a-InGaZnO (In:Ga:Zn = 4:1:1), In atom (with a share of the trapped electrons; neighbours O at 2.04, 2.10, 2.29 and 2.36 Å; nearest metal In at 2.66 Å; 2.27 Å from the defect) at an O vacancy (charge 0; the missing O was bonded to 3 In; nearest metals In at 1.5 Å, In at 2.3 Å, In at 2.8 Å, In at 3.8 Å and In at 3.9 Å) by DFT (r2SCAN) (remark: a learned potential made the glass; includes a lasting rearrangement of the glass) -> defect-induced increase in the s-electron population of the atom's sphere 0.10
a-InGaZnO (In:Ga:Zn = 1:1:2), Ga atom (with a share of the trapped electrons; neighbours O at 1.92, 1.94 and 1.95 Å; nearest metal Zn at 2.51 Å; 1.69 Å from the defect) at an O vacancy holding one H (charge -1; as H on metal; the missing O was bonded to 1 Ga and 2 Zn; nearest metals Zn at 1.6 Å, Ga at 1.7 Å, Zn at 2.1 Å, Zn at 3.2 Å and Ga at 3.3 Å) by DFT (r2SCAN) (remark: a learned potential made the glass; it may ionize in a larger cell; metals trap two of the electrons, and in HSE06 such forms are almost never as stable as charge +1) -> defect-induced increase in the s-electron population of the atom's sphere 0.13
amorphous In-Ga oxide (In:Ga = 1:5), Ga atom (with a share of the trapped electrons; neighbours O at 1.93, 1.94 and 2.00 Å; nearest metal Ga at 2.41 Å; 2.58 Å from the defect) at interstitial H (charge -1; as a hydroxyl; nearest metals Ga at 2.3 Å, Ga at 2.5 Å, Ga at 2.6 Å, Ga at 2.7 Å and Ga at 2.9 Å) by DFT (r2SCAN) (remark: a learned potential made the glass; metals trap two of the electrons, and in HSE06 such forms are almost never as stable as charge +1; includes a lasting rearrangement of the glass) -> defect-induced increase in the s-electron population of the atom's sphere 0.09
amorphous oxide of Ga and Zn in the atomic ratio 1:1, Zn atom (with a share of the trapped electrons; neighbours O at 1.95, 1.98 and 2.08 Å; nearest metal Ga at 2.37 Å; 4.7 Å from the defect) at an O vacancy holding one H (charge -1; as H on metal; the missing O was bonded to 1 Ga and 2 Zn; nearest metals Zn at 1.5 Å, Zn at 2.1 Å, Ga at 2.7 Å, Ga at 2.9 Å and Ga at 3.4 Å) by DFT (r2SCAN) (remark: a learned potential made the glass; metals trap two of the electrons) -> defect-induced increase in the s-electron population of the atom's sphere 0.09